First-principles data

| Formula | Space group | Theory | Average volume of potassium atoms by Bader partitioning [Å^3] | Average volume of hafnium atoms by Bader partitioning [Å^3] | Average volume of boron atoms by Bader partitioning [Å^3] | Average volume of oxygen atoms by Bader partitioning [Å^3] |
|---|---|---|---|---|---|---|
| B2 Hf1 K2 O6 | No. 166 | r2SCAN | 17.5 | 9.9 | 1.6 | 15.3 |